Task: estimate the rev-vdW-DF2 result for Al(CH3)2Cl* on Al-terminated RuAl(100) at a preadsorbed EtCp coverage of 2.5 nm⁻² (1.61 nm² cell) (remark: the search may have missed a lower arrangement of the layer; a rough estimate, and no saddle).
Answer: energy to press the molecule through the layer, relative to the gas 0.24 eV

Q: What does rev-vdW-DF2 give for TaBr5 adsorbed on Si-terminated TaSi2(10-12) precovered with 6.5 CH3 per nm² (1.53 nm² cell) (remark: a rough estimate, and no saddle; the path's top lies elsewhere)?
A: The energy to press the molecule through the layer, relative to the gas is 1.19 eV.

Task: estimate the r2SCAN+rVV10//rev-vdW-DF2 result for Cu(P(CH3)3)Cp adsorbed on Al-terminated θ-CuAl2(001) precovered with 6.0 C2H5 per nm² (1.83 nm² cell) (remark: the search may have missed a lower arrangement of the layer; a rough estimate, and no saddle; the path's top lies elsewhere).
Answer: energy to press the molecule through the layer, relative to the gas 1.91 eV

Q: What does RPBE//rev-vdW-DF2 give for Al(CH3)3 adsorbed on Al/Rh-terminated RhAl(110) precovered with 3.0 PF3 per nm² (1.01 nm² cell) (remark: a rough estimate, and no saddle)?
A: The energy to press the molecule through the layer, relative to the gas is 0.53 eV.

Q: What does r2SCAN+rVV10//rev-vdW-DF2 give for H2 adsorbed on the Ru(0001) surface precovered with 11.8 × 10^14 F atoms/cm² (1.02 nm² cell) (remark: a rough estimate, and no saddle)?
A: The energy to press the molecule through the layer, relative to the gas is 0.15 eV.

Task: estimate the RPBE//rev-vdW-DF2 result for MoOCl4 adsorbed on Si-terminated tetragonal MoSi2(112) precovered with 5.6 I per nm² (1.24 nm² cell) (remark: the search may have missed a lower arrangement of the layer; a rough estimate, and no saddle; the path's top lies elsewhere).
Answer: energy to press the molecule through the layer, relative to the gas 3.14 eV

Task: estimate the optB88-vdW//rev-vdW-DF2 result for MoCl4/Si-terminated Mo3Si(110) with an I precoverage of 5.9 nm⁻² (1.35 nm² cell) (remark: a rough estimate, and no saddle).
Answer: energy to press the molecule through the layer, relative to the gas 0.38 eV